Simulation summary

* amorphous indium gallium zinc oxide with an atomic ratio of In:Ga:Zn = 2:1:3, O atom (bonded to 2 In, 1 Ga and 1 Zn at 1.95 to 2.49 Å), quenched, defect-free, sample ID 3: DFT (r2SCAN) (remark: such values missed their lab check; a learned potential made the glass; the sign means little, as η is near 1) NQCC C_Q for ¹⁷O 2.95 MHz, quadrupolar asymmetry parameter ηQ 0.93
* amorphous indium gallium zinc oxide with an atomic ratio of In:Ga:Zn = 4:1:1, O atom (bonded to 4 In; 2.88 Å from the defect) at an O vacancy holding two H (charge +2; as one H on metal and a hydroxyl; the missing O was bonded to 3 In; nearest metals In at 2.1 Å, In at 2.1 Å, In at 2.2 Å, In at 3.0 Å and In at 3.5 Å): HSE06 on r2SCAN geometries (remark: such values missed their lab check; a learned potential made the glass; the structure isn't a minimum in HSE06) NQCC C_Q for ¹⁷O 2.12 MHz
* amorphous indium gallium zinc oxide with an atomic ratio of In:Ga:Zn = 2:3:1, O atom (bonded to 2 In and 1 Ga; 3.32 Å from the defect) at an O vacancy (charge 0; the missing O was bonded to 1 In, 1 Ga and 2 Zn; nearest metals Ga at 1.3 Å, Zn at 1.8 Å, Zn at 1.9 Å, In at 2.4 Å and In at 3.3 Å): LAK on r2SCAN geometries (remark: such values missed their lab check; a learned potential made the glass) NQCC C_Q for ¹⁷O 5.32 MHz
* amorphous GaZnO_x (Ga/Zn = 1/2), O atom (bonded to 4 Zn; 3.64 Å from the defect) at interstitial H (charge -1; as a hydroxyl; nearest metals Zn at 2.4 Å, Zn at 2.6 Å, Zn at 2.6 Å, Zn at 2.6 Å and Zn at 2.7 Å): HSE06 on r2SCAN geometries (remark: such values missed their lab check; a learned potential made the glass; metals trap two of the electrons, and in HSE06 such forms are almost never as stable as charge +1; includes a lasting rearrangement of the glass) NQCC C_Q for ¹⁷O 1.90 MHz
* amorphous InZnO_x (In/Zn = 1/1), O atom (bonded to 2 In and 2 Zn; 3.02 Å from the defect) at an O vacancy with one H 4.2 Å away (charge +1; as H on metal; the missing O was bonded to 3 In and 1 Zn; the metals nearest to the vacant site are In at 2.0 Å, In at 2.3 Å, In at 2.5 Å, Zn at 2.6 Å and Zn at 2.6 Å): HSE06 on r2SCAN geometries (remark: such values missed their lab check; a learned potential made the glass) NQCC C_Q for ¹⁷O -2.20 MHz
* amorphous InZnO_x (In/Zn = 2/1), O atom (bonded to 3 In and 1 Zn; 3.51 Å from the defect) (the higher in coupling of 2 such) at an O vacancy holding one H (charge -1; as H on metal; the missing O was bonded to 3 In; nearest metals In at 1.8 Å, In at 2.1 Å, In at 2.7 Å, In at 3.5 Å and In at 3.6 Å): LAK on r2SCAN geometries (remark: such values missed their lab check; a learned potential made the glass; it may ionize in a larger cell; metals trap two of the electrons, and in HSE06 such forms are almost never as stable as charge +1) NQCC C_Q for ¹⁷O 3.16 MHz
* amorphous indium gallium zinc oxide with an atomic ratio of In:Ga:Zn = 10:1:1, O atom (bonded to 2 In and 1 Ga; 2.70 Å from the defect) at interstitial H (charge -1; as a hydroxyl; nearest metals In at 2.5 Å, In at 2.6 Å, In at 2.7 Å, In at 2.7 Å and In at 3.0 Å): HSE06 on r2SCAN geometries (remark: such values missed their lab check; a learned potential made the glass; it may ionize in a larger cell; metals trap two of the electrons, and in HSE06 such forms are almost never as stable as charge +1; includes a lasting rearrangement of the glass) NQCC C_Q for ¹⁷O -3.46 MHz
* amorphous InGaZnO4, O atom (bonded to 2 In and 2 Ga; to 1 In and 2 Ga without the defect; 3.31 Å from the defect) at interstitial H (charge +1; as a hydroxyl; nearest metals Ga at 2.6 Å, In at 2.7 Å, In at 2.7 Å, Ga at 3.0 Å and Zn at 3.4 Å): DFT (r2SCAN) (remark: such values missed their lab check; a learned potential made the glass; includes a lasting rearrangement of the glass) NQCC C_Q for ¹⁷O -2.66 MHz, quadrupolar asymmetry parameter ηQ 0.31
* amorphous Ga-Zn oxide (Ga:Zn = 5:1), O atom (bonded to 2 Ga and 1 Zn; 2.80 Å from the defect) at an O vacancy (charge 0; the missing O was bonded to 2 Ga and 1 Zn; nearest metals Ga at 1.6 Å, Ga at 1.6 Å, Zn at 2.3 Å, Ga at 2.9 Å and Ga at 3.2 Å): LAK on r2SCAN geometries (remark: such values missed their lab check; a learned potential made the glass) NQCC C_Q for ¹⁷O 4.57 MHz
* amorphous InZnO_x (In/Zn = 1/2), O atom (bonded to 2 In and 2 Zn; 2.63 Å from the defect) at an O vacancy holding two H (charge +2; as one H on metal and a hydroxyl; the missing O was bonded to 2 In and 2 Zn; nearest metals In at 2.1 Å, Zn at 2.1 Å, Zn at 2.4 Å, In at 2.8 Å and Zn at 3.0 Å): DFT (r2SCAN) (remark: such values missed their lab check; a learned potential made the glass) NQCC C_Q for ¹⁷O 2.17 MHz, quadrupolar asymmetry parameter ηQ 0.80
* amorphous indium gallium zinc oxide with an atomic ratio of In:Ga:Zn = 5:1:3, O atom (bonded to 2 In and 2 Zn at 2.01 to 2.23 Å), quenched, defect-free, sample ID 5: HSE06 on r2SCAN geometries (remark: such values missed their lab check; a learned potential made the glass) NQCC C_Q for ¹⁷O 3.07 MHz
* amorphous indium gallium zinc oxide with an atomic ratio of In:Ga:Zn = 3:2:1, O atom (bonded to 3 In and 1 Zn at 2.11 to 2.15 Å), quenched, defect-free, sample ID 4: HSE06 on r2SCAN geometries (remark: such values missed their lab check; a learned potential made the glass) NQCC C_Q for ¹⁷O 3.06 MHz
* amorphous InZnO_x (In/Zn = 5/1), O atom (bonded to 3 In and 1 Zn at 2.02 to 2.19 Å), quenched, defect-free, sample ID 6: DFT (r2SCAN) (remark: such values missed their lab check; a learned potential made the glass) NQCC C_Q for ¹⁷O -1.61 MHz, quadrupolar asymmetry parameter ηQ 0.82
* amorphous indium gallium zinc oxide with an atomic ratio of In:Ga:Zn = 3:1:1, O atom (bonded to 2 In and 2 Zn; to 2 In and 1 Zn without the defect; 2.63 Å from the defect) at an O vacancy holding one H (charge -1; as H on metal; the missing O was bonded to 2 In and 2 Zn; nearest metals Zn at 1.7 Å, In at 2.2 Å, Zn at 2.3 Å, In at 2.6 Å and Zn at 3.7 Å): LAK on r2SCAN geometries (remark: such values missed their lab check; a learned potential made the glass; it may ionize in a larger cell; metals trap two of the electrons, and in HSE06 such forms are almost never as stable as charge +1) NQCC C_Q for ¹⁷O 2.54 MHz
* amorphous Ga-Zn oxide (Ga:Zn = 1:5), O atom (bonded to 4 Zn; 3.11 Å from the defect) at an O vacancy (charge +2; the missing O was bonded to 4 Zn; nearest metals Zn at 2.0 Å, Zn at 2.2 Å, Zn at 2.6 Å, Zn at 2.9 Å and Zn at 3.3 Å): LAK on r2SCAN geometries (remark: such values missed their lab check; a learned potential made the glass) NQCC C_Q for ¹⁷O -2.35 MHz
* amorphous GaZnO_x (Ga/Zn = 2/1), O atom (bonded to 3 Ga and 1 Zn; to 2 Ga and 1 Zn without the defect; 3.43 Å from the defect) at interstitial H (charge -1; as a hydroxyl; nearest metals Ga at 2.4 Å, Ga at 2.4 Å, Ga at 2.6 Å, Ga at 2.9 Å and Ga at 3.0 Å): LAK on r2SCAN geometries (remark: such values missed their lab check; a learned potential made the glass; metals trap two of the electrons; includes a lasting rearrangement of the glass; the sign means little, as η is near 1) NQCC C_Q for ¹⁷O -3.13 MHz
* amorphous indium gallium zinc oxide with an atomic ratio of In:Ga:Zn = 5:1:6, O atom (bonded to 1 In and 3 Zn; 3.19 Å from the defect) at interstitial H (charge -1; as H on metal; nearest metals Zn at 1.6 Å, In at 2.0 Å, In at 3.3 Å, In at 3.3 Å and Zn at 3.4 Å): DFT (r2SCAN) (remark: such values missed their lab check; a learned potential made the glass; usually not the lowest form at this charge; the sign means little, as η is near 1) NQCC C_Q for ¹⁷O -1.83 MHz, quadrupolar asymmetry parameter ηQ 0.98
* amorphous indium gallium zinc oxide with an atomic ratio of In:Ga:Zn = 1:2:1, O atom (bonded to 1 In and 2 Zn; 3.13 Å from the defect) at interstitial H (charge -1; as H on metal; nearest metals Ga at 1.6 Å, Ga at 2.7 Å, Ga at 2.9 Å, Zn at 3.2 Å and Zn at 3.4 Å): HSE06 on r2SCAN geometries (remark: such values missed their lab check; a learned potential made the glass; usually not the lowest form at this charge) NQCC C_Q for ¹⁷O 5.63 MHz
* amorphous indium gallium zinc oxide with an atomic ratio of In:Ga:Zn = 1:4:1, O atom (bonded to 1 In, 1 Ga and 1 Zn at 1.84 to 2.08 Å), quenched, defect-free, sample ID 3: DFT (r2SCAN) (remark: such values missed their lab check; a learned potential made the glass) NQCC C_Q for ¹⁷O 4.62 MHz, quadrupolar asymmetry parameter ηQ 0.80
* amorphous In-Ga oxide (In:Ga = 2:1), O atom (bonded to 2 In and 1 Ga; 3.48 Å from the defect) at an O vacancy holding one H (charge +1; as H on metal; the missing O was bonded to 2 In and 1 Ga; nearest metals Ga at 2.0 Å, In at 2.1 Å, In at 2.2 Å, In at 3.4 Å and In at 3.6 Å): DFT (r2SCAN) (remark: such values missed their lab check; a learned potential made the glass; includes a lasting rearrangement of the glass) NQCC C_Q for ¹⁷O 4.61 MHz, quadrupolar asymmetry parameter ηQ 0.61
* amorphous InGaO_x (In/Ga = 1/1), O atom (bonded to 1 In and 2 Ga at 1.88 to 2.09 Å), quenched, defect-free, sample ID 5: DFT (r2SCAN) (remark: such values missed their lab check; a learned potential made the glass) NQCC C_Q for ¹⁷O 4.60 MHz, quadrupolar asymmetry parameter ηQ 0.09
* amorphous indium gallium zinc oxide with an atomic ratio of In:Ga:Zn = 4:2:3, O atom (bonded to 3 In and 1 Zn; 2.86 Å from the defect) at an O vacancy (charge 0; the missing O was bonded to 1 In, 1 Ga and 1 Zn; nearest metals Ga at 1.7 Å, Zn at 1.9 Å, In at 2.4 Å, Zn at 3.0 Å and Zn at 3.5 Å): HSE06 on r2SCAN geometries (remark: such values missed their lab check; a learned potential made the glass) NQCC C_Q for ¹⁷O -2.22 MHz
* amorphous indium gallium zinc oxide with an atomic ratio of In:Ga:Zn = 1:3:2, O atom (bonded to 1 In, 1 Ga and 1 Zn; 2.94 Å from the defect) at an O vacancy (charge 0; the missing O was bonded to 2 In and 1 Ga; nearest metals In at 1.3 Å, In at 1.8 Å, Ga at 2.9 Å, Zn at 3.3 Å and Zn at 3.5 Å): LAK on r2SCAN geometries (remark: such values missed their lab check; a learned potential made the glass) NQCC C_Q for ¹⁷O 4.27 MHz
* amorphous InGaO_x (In/Ga = 3/1), O atom (bonded to 3 In and 1 Ga; 2.55 Å from the defect) at interstitial H (charge -1; as H on metal; nearest metals In at 1.8 Å, In at 2.1 Å, In at 2.3 Å, In at 2.8 Å and In at 3.5 Å): LAK on r2SCAN geometries (remark: such values missed their lab check; a learned potential made the glass; usually not the lowest form at this charge) NQCC C_Q for ¹⁷O 2.30 MHz